We ran r²SCAN on Ca3Rh2Sb3 (space group Cmcm) and found that its imaginary part of the interband dielectric function at 0.5 eV is 31, its imaginary part of the interband dielectric function at 0.75 eV is 21, its imaginary part of the interband dielectric function at 1 eV is 16, its imaginary part of the interband dielectric function at 1.25 eV is 12, its imaginary part of the interband dielectric function at 1.5 eV is 12 and its imaginary part of the interband dielectric function at 2 eV is 14. We ran r²SCAN on Au3 Ba1 Mg2 (space group Cmcm, No. 63) and found that its abs. cross section per particle volume (small sphere in water, 400–700 nm) is 26 μm²/μm³ and its abs. cross section per particle volume (small sphere in water, 700–1350 nm) is 4.8 μm²/μm³. We ran r²SCAN+rVV10 on NaTlPb2Se4 (space group P2/m) and found that its E$_f$ is -0.65 eV/atom. We ran r²SCAN on Cu4 Sr3 Zn4 (space group Immm, No. 71) and found that its ρλ product along the least favorable axis is 15.2 ×10⁻¹⁶ Ω m². When La3Pt2Sn3 (space group Cmcm) is calculated with r²SCAN, the La-5d N(E$_F$) per eV per La atom is 0.39, the La-4f N(E$_F$) per eV per La atom is 0.058, the Pt-5d N(E$_F$) per eV per Pt atom is 0.16, the Sn-5s N(E$_F$) per eV per Sn atom is 0.018 and the Sn-5p N(E$_F$) per eV per Sn atom is 0.25. We ran r²SCAN on Ag1 Cu7 (space group P4/mmm, No. 123) and found that its number of electrons in occupied 3d states per Cu atom is 9.8, its Cu 3d-band center vs. E$_F$ (occupied states) is -2.89 eV, its number of electrons in occupied 4d states per Ag atom is 9.8 and its Ag 4d-band center vs. E$_F$ (occupied states) is -5.51 eV. We ran r²SCAN+U shifted to the HSE06 gap on calcium chromite (space group Fd$\bar{3}$m, No. 227) and found that its refractive index n (λ → ∞) is 2.00, its optical permittivity ε$_{opt}$ is 4.00, its n(589 nm) is 2.04, its reciprocal dispersive power is 32, its photon energy at which the direct absorption coefficient reaches 1 μm⁻¹ is 4.52 eV and its calculated absorption onset relative to the band gap is 0.25 eV. We ran r²SCAN on CuAl2Cr3S8 (space group R3m) and found that its maximum integrated spin magnetization within an atomic sphere is 2.73 μ_B.